We ran DLPNO-CCSD(T)/CBS//B3LYP-D4 plus ωB97M-V/SMD solvation with no outer waters on the aqueous equilibrium [Cu(H2O)4]⁺ + C6H15NO3 ⇌ [Cu(C6H15NO3)(H2O)]⁺ + 3 H2O (ligand, in any protonation state: triethanolamine) (remark: the same calculation in ωB97M-V/SMD missed its lab check; the method's mean absolute error on like measurements is 9.5 log units) and found that its base-10 logarithm of the binding constant K at 25 °C is 9.1. We ran PBE0-D3(BJ)/SMD//B3LYP-D4 with no outer waters on the complexation equilibrium Au(H$_2$O)$_2$⁺ + C$_2$H$_8$N$_2$ = Au(C$_2$H$_9$N$_2$)(OH)⁺ + H$_2$O in aqueous medium (ligand, in any protonation state: ethylenediamine) (remark: the same calculation in ωB97M-V/SMD missed its lab check; the method's mean absolute error on like measurements is 8.8 log units) and found that its base-10 logarithm of the binding constant K at 25 °C is 19.5. We ran ωB97M-V/SMD//B3LYP-D4 with 12 explicit outer waters on complex formation in water ([SnF(H$_2$O)$_3$]⁺ + F⁻ ⇄ [SnF$_2$(H$_2$O)] + 2 H$_2$O) (remark: this method missed its lab check; the method's mean absolute error on like measurements is 1.8 log units) and found that its base-10 logarithm of the binding constant K at 25 °C is 2.8 and its standard Gibbs energy of reaction (Δ$_r$G°) at 25 °C is -16.0 kJ mol⁻¹. When the aqueous equilibrium [Bi(H2O)8]³⁺ + C6H5N3 ⇌ [Bi(C6H5N3)(H2O)8]³⁺ (ligand, in any protonation state: benzotriazole) is calculated with LC-ωPBE-D3(BJ)/SMD//B3LYP-D4 with no outer waters (remark: the same calculation in ωB97M-V/SMD missed its lab check; the method's mean absolute error on like measurements is 8.8 log units), the base-10 logarithm of the binding constant K at 25 °C is -2.5. We ran ωB97M-V/SMD//B3LYP-D4 with no outer waters on the stepwise complex formation [FeF$_4$(H$_2$O)$_2$]⁻ + F⁻ ⇌ [FeF$_5$(H$_2$O)]²⁻ + H$_2$O in water (remark: this method missed its lab check; the method's mean absolute error on like measurements is 8.1 log units) and found that its base-10 logarithm of the binding constant K at 25 °C is 9.7 and its standard Gibbs energy of reaction (Δ$_r$G°) at 25 °C is -55.1 kJ mol⁻¹. We ran ωB97M-V/SMD//B3LYP-D4 with no outer waters on the aqueous complexation reaction [Mn(NH$_3$)$_4$(H$_2$O)$_2$]2+ + NH$_3$ = [Mn(NH$_3$)$_5$(H$_2$O)]2+ + H$_2$O (remark: this method missed its lab check; the method's mean absolute error on like measurements is 8.1 log units) and found that its base-10 logarithm of the binding constant K at 25 °C is 2.4 and its standard Gibbs energy of reaction (Δ$_r$G°) at 25 °C is -13.4 kJ mol⁻¹. When the aqueous equilibrium [Ni(H2O)6]²⁺ + C10H12N2O8⁴⁻ ⇌ [Ni(C10H12N2O8)(H2O)]²⁻ + 5 H2O (ligand, in any protonation state: ethylenediaminetetraacetate) is calculated with PBE0-D3(BJ)/SMD//B3LYP-D4 with no outer waters (remark: the same calculation in ωB97M-V/SMD missed its lab check; the method's mean absolute error on like measurements is 8.8 log units; a species may have a lower form), the base-10 logarithm of the binding constant K at 25 °C is 46.2. We ran PBE0-D3(BJ)/SMD//B3LYP-D4 with no outer waters on [Ru(H$_2$O)$_6$]³⁺ + C$_3$H$_3$N$_2$⁻ ⇌ [Ru(C$_3$H$_4$N$_2$)(OH)(H$_2$O)$_4$]²⁺ + H$_2$O in water (ligand, in any protonation state: imidazole) (remark: the same calculation in ωB97M-V/SMD missed its lab check; the method's mean absolute error on like measurements is 8.8 log units) and found that its base-10 logarithm of the binding constant K at 25 °C is 37.5. We ran ωB97M-V/C-PCM//B3LYP-D4 with no outer waters on [Zn(H$_2$O)$_6$]²⁺ + HS⁻ = [Zn(HS)(H$_2$O)$_4$]⁺ + 2 H$_2$O (aqueous) (ligand, in any protonation state: sulfide) (remark: the same calculation in ωB97M-V/SMD missed its lab check) and found that its base-10 logarithm of the binding constant K at 25 °C is 10.3. We ran PBE0-D3(BJ)/SMD//B3LYP-D4 with no outer waters on the reaction [RuF(H₂O)₅]²⁺(aq) + F⁻(aq) ⇌ [RuF₂(H₂O)₄]⁺(aq) + H₂O (remark: the same calculation in ωB97M-V/SMD missed its lab check; the method's mean absolute error on like measurements is 8.8 log units) and found that its base-10 logarithm of the binding constant K at 25 °C is 18.4. We ran PBE0-D3(BJ)/SMD//B3LYP-D4 with 12 explicit outer waters on the aqueous equilibrium [Cd(H2O)7]²⁺ + C2H4O7P2⁴⁻ ⇌ [Cd(C2H4O7P2)(H2O)4]²⁻ + 3 H2O (ligand, in any protonation state: 1-hydroxyethane-1,1-diphosphonate) (remark: the same calculation in ωB97M-V/SMD missed its lab check; the method's mean absolute error on like measurements is 2.2 log units) and found that its base-10 logarithm of the binding constant K at 25 °C is 15.8. We ran ωB97M-V/SMD//B3LYP-D4 with no outer waters on [Cd(H$_2$O)$_7$]²⁺ + C$_2$H$_7$NO = [Cd(C$_2$H$_7$NO)(H$_2$O)$_4$]²⁺ + 3 H$_2$O (aqueous) (ligand, in any protonation state: ethanolamine) (remark: this method missed its lab check; the method's mean absolute error on like measurements is 8.1 log units) and found that its base-10 logarithm of the binding constant K at 25 °C is 7.1 and its standard Gibbs energy of reaction (Δ$_r$G°) at 25 °C is -40.5 kJ mol⁻¹.